crystal  case  functional  shortest bond from adsorbate N to surface Ir [angstrom]
benzotriazole adsorbed on Ir(111), with a quarter layer of O in fcc hollows (2×2)  molecular adsorption, coverage 0.98 nm⁻²  vdW-DF2  2.14